## Sc5Nb2C5 (scandium niobium carbide) [C2/m]
r2SCAN results
field gradient Vzz (Nb): -7.92 ×10²¹ V/m²
field gradient's asymmetry (Nb): 0.28
quadrupole coupling size (Nb): 61.3 MHz
highest NQR line (Nb): 10.1 MHz

## Ca2Pd2Sb [C2/c]
r2SCAN results
field gradient Vzz (Ca): 1.79 ×10²¹ V/m²
field gradient's asymmetry (Ca): 0.70
quadrupole coupling size (Ca): 1.77 MHz
highest NQR line (Ca): 0.358 MHz
field gradient Vzz (Pd): 15.2 ×10²¹ V/m²
field gradient's asymmetry (Pd): 0.43

## BaSr2Cr2O8 (barium strontium chromium oxide) [C2]
r2SCAN+U results
field gradient Vzz (Ba): -22.3 ×10²¹ V/m²
field gradient's asymmetry (Ba): 0.02
quadrupole coupling size (Ba): 127 MHz
highest NQR line (Ba): 63.7 MHz
field gradient Vzz (Sr): -5.86 ×10²¹ V/m²
field gradient's asymmetry (Sr): 0.18

## Ba6AuIn2N (barium gold indium nitride) [P21/c]
r2SCAN results
field gradient Vzz (In): -2.65 ×10²¹ V/m²
field gradient's asymmetry (In): 0.90
quadrupole coupling size (In): 49.4 MHz
highest NQR line (In): 7.67 MHz
field gradient Vzz (N): -0.42 ×10²¹ V/m²
field gradient's asymmetry (N): 0.22